First-principles data

hybrid DFT (HSE06) predicts that interstitial Ni in alpha-Al2O3 in R-3c (charge +3, spin 1/2, about Ci symmetry, nucleus: O with 4 Al at 1.84 to 1.99 Å, 4.63 Å from the atom with the most spin, mean of 2 alike) has a principal ¹⁷O hyperfine value (smallest in size) of -0.85 MHz, a principal ¹⁷O hyperfine value (middle in size) of -0.86 MHz, a principal ¹⁷O hyperfine value (largest in size) of -2.96 MHz and a core-polarization part of the isotropic ¹⁷O hyperfine coupling of 0.45 MHz.